Calculated properties

r2SCAN+U predicts that NiMnIn2O6 in P21/c, monoclinic has a compression modulus of 194 GPa.

r2SCAN+rVV10 gives FrAgMgS2 in Cmme, orthorhombic an electric field gradient V_zz at Fr of -0.83 ×10²¹ V/m², a Fr quadrupolar asymmetry parameter η_Q of 0.66, an electric field gradient V_zz at Ag of -22.9 ×10²¹ V/m², an Ag quadrupolar asymmetry parameter η_Q of 0.34, an electric field gradient V_zz at Mg of 0.92 ×10²¹ V/m² and a Mg quadrupolar asymmetry parameter η_Q of 0.45.

DFT-r2SCAN gives FeNi9Al2 in P4/mmm, tetragonal a shortest Fe–Ni bond length of 2.47 Å, a distance between nearest nickel atoms of 2.47 Å and a shortest Ni–Al bond length of 2.49 Å.

DFT-r2SCAN predicts that Mg5In6Al in Immm has an electric field gradient V_zz at Al of 0.53 ×10²¹ V/m², an Al quadrupolar asymmetry parameter η_Q of 0.50, a magnitude of the Al quadrupole coupling constant of 1.89 MHz and a highest zero-field quadrupole resonance frequency of the Al nuclei of 0.543 MHz.